Computed values

* VAsCl (Amm2): PBE+D3(BJ) longest Cl bond length in the first coordination shell 2.387 Å
* monoclinic Ce2Cl3Br3 (Pm), -3.6% uniaxial strain along [010]: DFT (PBE) longest Cl bond length in the first coordination shell 3.647 Å, mean ε_trans 2.380 %
* monoclinic NbCl4 (C2/m), at 0.5 GPa: PBE+D3(BJ) longest Cl bond length in the first coordination shell 2.528 Å, ΔV/V -2.940 %
* monoclinic AgLi5Cl6 (C2/m), +2% biaxial strain in the (010) plane: DFT-LDA longest Cl bond length in the first coordination shell 2.667 Å, out-of-plane strain ε⊥ for the (010) orientation -1.524 %
* HfTiBr5Cl3 (P1), -1.5% biaxial strain in the (001) plane: PBE+D3(BJ) longest Cl bond length in the first coordination shell 2.599 Å, out-of-plane strain ε⊥ for the (001) orientation 1.235 %
* SrLa2P2Cl2 (Cc), +1% biaxial strain in the (001) plane: DFT (PBEsol) (remark: doubtful) longest Cl bond length in the first coordination shell 3.780 Å
* ZrCl4 (P2/c), -0.75% biaxial strain in the (010) plane: PBE+D3(BJ) longest Cl bond length in the first coordination shell 2.680 Å, out-of-plane strain ε⊥ for the (010) orientation 0.579 %
* alpha-BeCl2 (Ibam): r2SCAN+D3(BJ) longest Cl bond length in the first coordination shell 2.025 Å